Simulation summary

Crystal, Space group, Functional, Result
Ti2FeRh2CuAl2, P-4m2, r²SCAN, Cu 3d PDOS per atom integrated over occupied states 9.7; DOS-weighted average of E − EF over occupied Cu 3d states -3.69 eV; Al 3p PDOS per atom integrated over occupied states 2.5; DOS-weighted average of E − EF over occupied Al 3p states -3.46 eV
Y₅Ga₂Te, "I4/mcm, #140", r²SCAN, volume scaling exponent of the magnetic moment 0.27; bulk modulus B 61.4 GPa
CaCu₂In, "Pnma, #62", r²SCAN, "resistivity × MFP, worst axis 27.7 ×10⁻¹⁶ Ω m²"
Y2Cu7Zn3, P2/m, r²SCAN, g(EF) 0.52 per eV per atom
PF₅, "P6₃/mmc, #194", r2SCAN+rVV10 shifted to the HSE06 gap, long-wavelength refractive index 1.36; high-frequency dielectric constant 1.85; refractive index at 589 nm 1.36; static electronic birefringence 0.001; birefringence Δn at 589 nm 0.001; Abbe number Vd 150
MnIn2GaO6, P1, r2SCAN+U, net magnetic moment μ 0.00 μB per atom
Ca₂IrO₄, "I4₁/acd, #142", r²SCAN, principal component of the electric field gradient at the calcium site -5.47 ×10²¹ V/m²; (Vxx − Vyy)/Vzz at the Ca site 0.64; magnitude of the Ca quadrupole coupling constant 5.40 MHz; highest pure quadrupole resonance frequency of calcium 1.11 MHz
Ca₂Pt₄SnSb₃, "P4̄m2, #115", r²SCAN, average Bader volume of Ca 14.9 Å³; average Bader volume of Pt 26.2 Å³; average Bader volume of Sn 21.2 Å³; average Bader volume of Sb 23.0 Å³